Simulation summary

A surface O atom (bonded to H and Si, and to Hf of the adsorbate; level with the adsorbate-free surface's top heavy atom) beside the adsorbed product of the step Hf-O-H* + AlMe3 → Hf-O-AlMe2* + CH4 (earlier: HfCl4 binds at O-H and loses Cl as HCl, then H2O replaces the grafted group's Cl with OH, releasing HCl (three times)) on α-cristobalite SiO2(101) with 4.9 single silanols per nm² (coverage 0.61 per nm²) was studied in r²SCAN ΔSCF on r²SCAN+rVV10 geometries (remark: its lab check passed, but had no case like this; the product may have lower forms), where its O 1s XPS binding energy referred to the vacuum level of the surface before adsorption and calibrated to a single measured peak equals 539.98 eV, its O 1s relative binding energy (substrate line set to zero) equals 2.01 eV, its initial-state contribution to the substrate-referenced oxygen 1s binding-energy shift equals 1.80 eV and its relaxation contribution to the O 1s chemical shift with respect to the substrate peak equals 0.21 eV.